DFT results

[r²SCAN] K_Ru substitutional defect in amorphous Ru46W28N26, mean over sites (remark: a learned potential made the glass): K Bader charge = 0.56 e, Bader volume of K = 12.8 Å^3, magnetic moment of K = 0 μ_B, dNN of K = 2.39 Å
[r²SCAN+rVV10] fluorinated (-111) facet of m-ZrO2 carrying 18.0 F per square nanometre, ligand transfer F* + In(CH3)3 → CH3* + InF(CH3)2, which hands CH3 to a top Zr atom (originally bonded to 5 F and 3 O), 1.33 nm² cell (remark: not checked against measurements; the starting site has a lower form; the surface is metastable, as it has a lower form): E_ads before reaction (negative = bound) = -0.63 eV, overall reaction energy, separated reactants to separated products = 0.99 eV, energy of the adsorbed products relative to the separated reactants, before desorption = -0.36 eV, desorption energy of the gaseous reaction product = 1.35 eV